{"formula": "the aqueous conversion of [Ce(C6H8N3O2)(H2O)7]²⁺ (tricapped trigonal prismatic, doublet, ligand bound by 1 amine N and 1 carboxyl O, protonated at ring N) to [Ce(C6H8N3O2)(H2O)6]²⁺ (tricapped trigonal prismatic, doublet, ligand bound by 1 amine N, 1 carboxyl O and 1 ring N, protonated at ring N)", "case": "balanced by liquid water; ligand, in any protonation state: L-histidinate", "xc": "ωB97M-V/SMD//B3LYP-D4 with no outer waters", "remark": "not checked against measurements", "standard Gibbs energy change at 25 °C [kJ/mol]": -10.1}